First-principles data

When HoPtGa (Pnma) is calculated with DFT-r2SCAN, the minimum over directions of the r2SCAN phonon-limited resistivity ρ at room temperature is 25.95 μΩ-cm.

We ran DFT-r2SCAN on Nb2Ru6B (Fm-3m) and found that its minimum over directions of the r2SCAN phonon-limited resistivity ρ at room temperature is 18.40 μΩ-cm, its ratio of the largest to the smallest principal resistivity calculated with r2SCAN is 1.00, its ρph(77 K) from Ziman's formula with r2SCAN is 2.33 μΩ-cm, its temperature coefficient of resistivity (TCR) due to electron-phonon scattering at room temperature, calculated with r2SCAN is 0.378 % per K, its r2SCAN Drude scattering time τ at room temperature is 10.6 fs and its unscreened plasma frequency ωp from the r²SCAN functional is 5.01 eV.

We ran DFT-r2SCAN on tetragonal LaSnO (P4/nmm) and found that its minimum over directions of the r2SCAN phonon-limited resistivity ρ at room temperature is 31.91 μΩ-cm, its ratio of the largest to the smallest principal resistivity calculated with r2SCAN is 8.19, its ρph(77 K) from Ziman's formula with r2SCAN is 10.14 μΩ-cm, its temperature coefficient of resistivity (TCR) due to electron-phonon scattering at room temperature, calculated with r2SCAN is 0.343 % per K, its r2SCAN Drude scattering time τ at room temperature is 5.5 fs and its unscreened plasma frequency ωp from the r²SCAN functional is 4.44 eV.

When rhombohedral HfNbC2 (R-3m) is calculated with DFT-r2SCAN, the minimum over directions of the r2SCAN phonon-limited resistivity ρ at room temperature is 19.46 μΩ-cm, the ratio of the largest to the smallest principal resistivity calculated with r2SCAN is 1.14, the ρph(77 K) from Ziman's formula with r2SCAN is 2.16 μΩ-cm, the temperature coefficient of resistivity (TCR) due to electron-phonon scattering at room temperature, calculated with r2SCAN is 0.445 % per K, the r2SCAN Drude scattering time τ at room temperature is 6.7 fs and the unscreened plasma frequency ωp from the r²SCAN functional is 5.86 eV.

We ran DFT-r2SCAN on monoclinic HgIn4Te3 (P2/c) and found that its minimum over directions of the r2SCAN phonon-limited resistivity ρ at room temperature is 112.88 μΩ-cm.

We ran DFT-r2SCAN on monoclinic YPt8As2 (C2/m) and found that its minimum over directions of the r2SCAN phonon-limited resistivity ρ at room temperature is 34.27 μΩ-cm.

When orthorhombic Mg5In2 (Ibam) is calculated with DFT-r2SCAN, the minimum over directions of the r2SCAN phonon-limited resistivity ρ at room temperature is 14.02 μΩ-cm, the ratio of the largest to the smallest principal resistivity calculated with r2SCAN is 1.19, the ρph(77 K) from Ziman's formula with r2SCAN is 2.80 μΩ-cm, the temperature coefficient of resistivity (TCR) due to electron-phonon scattering at room temperature, calculated with r2SCAN is 0.355 % per K, the r2SCAN Drude scattering time τ at room temperature is 11.4 fs and the unscreened plasma frequency ωp from the r²SCAN functional is 5.27 eV.

We ran DFT-r2SCAN on Y6PtS5 (C2/m) and found that its minimum over directions of the r2SCAN phonon-limited resistivity ρ at room temperature is 52.96 μΩ-cm.

When CaTaN2 (R-3m) is calculated with DFT-r2SCAN, the minimum over directions of the r2SCAN phonon-limited resistivity ρ at room temperature is 53.63 μΩ-cm, the ratio of the largest to the smallest principal resistivity calculated with r2SCAN is 1.84, the ρph(77 K) from Ziman's formula with r2SCAN is 10.62 μΩ-cm, the temperature coefficient of resistivity (TCR) due to electron-phonon scattering at room temperature, calculated with r2SCAN is 0.388 % per K, the r2SCAN Drude scattering time τ at room temperature is 2.7 fs and the unscreened plasma frequency ωp from the r²SCAN functional is 5.35 eV.

We ran DFT-r2SCAN on cubic Tm4Ir7Ge6 (Im-3m) and found that its minimum over directions of the r2SCAN phonon-limited resistivity ρ at room temperature is 39.41 μΩ-cm.

When trigonal Zr2NbC3 (P-3m1) is calculated with DFT-r2SCAN, the minimum over directions of the r2SCAN phonon-limited resistivity ρ at room temperature is 27.76 μΩ-cm, the ratio of the largest to the smallest principal resistivity calculated with r2SCAN is 1.10, the ρph(77 K) from Ziman's formula with r2SCAN is 2.82 μΩ-cm, the temperature coefficient of the phonon-limited resistivity at room temperature is 0.450 % per K, the r2SCAN Drude scattering time τ at room temperature is 7.6 fs and the unscreened plasma frequency ωp from the r²SCAN functional is 4.68 eV.

When rhombohedral Ni3PtGa4 (R3) is calculated with DFT-r2SCAN, the minimum over directions of the r2SCAN phonon-limited resistivity ρ at room temperature is 22.81 μΩ-cm.

When orthorhombic Tb3ReB7 (Cmcm) is calculated with DFT-r2SCAN, the minimum over directions of the r2SCAN phonon-limited resistivity ρ at room temperature is 107.68 μΩ-cm, the ratio of the largest to the smallest principal resistivity calculated with r2SCAN is 1.81, the ρph(77 K) from Ziman's formula with r2SCAN is 15.48 μΩ-cm, the temperature coefficient of resistivity (TCR) due to electron-phonon scattering at room temperature, calculated with r2SCAN is 0.434 % per K, the r2SCAN Drude scattering time τ at room temperature is 10.6 fs and the unscreened plasma frequency ωp from the r²SCAN functional is 1.79 eV.

We ran DFT-r2SCAN on tetragonal Pd5AlSe2 (I4/mmm) and found that its minimum over directions of the r2SCAN phonon-limited resistivity ρ at room temperature is 49.77 μΩ-cm, its ratio of the largest to the smallest principal resistivity calculated with r2SCAN is 5.75, its ρph(77 K) from Ziman's formula with r2SCAN is 13.44 μΩ-cm, its temperature coefficient of resistivity (TCR) due to electron-phonon scattering at room temperature, calculated with r2SCAN is 0.349 % per K, its r2SCAN Drude scattering time τ at room temperature is 9.2 fs and its unscreened plasma frequency ωp from the r²SCAN functional is 2.79 eV.

When orthorhombic Sr2ZnGeSi2 (Pmm2) is calculated with DFT-r2SCAN, the minimum over directions of the r2SCAN phonon-limited resistivity ρ at room temperature is 29.57 μΩ-cm, the ratio of the largest to the smallest principal resistivity calculated with r2SCAN is 2.84, the ρph(77 K) from Ziman's formula with r2SCAN is 8.60 μΩ-cm, the temperature coefficient of resistivity (TCR) due to electron-phonon scattering at room temperature, calculated with r2SCAN is 0.363 % per K, the r2SCAN Drude scattering time τ at room temperature is 7.5 fs and the unscreened plasma frequency ωp from the r²SCAN functional is 3.58 eV.

We ran DFT-r2SCAN on MgNi2Sb (Fm-3m) and found that its minimum over directions of the r2SCAN phonon-limited resistivity ρ at room temperature is 19.32 μΩ-cm, its ratio of the largest to the smallest principal resistivity calculated with r2SCAN is 1.00, its ρph(77 K) from Ziman's formula with r2SCAN is 4.05 μΩ-cm, its temperature coefficient of resistivity (TCR) due to electron-phonon scattering at room temperature, calculated with r2SCAN is 0.345 % per K, its r2SCAN Drude scattering time τ at room temperature is 7.7 fs and its unscreened plasma frequency ωp from the r²SCAN functional is 5.72 eV.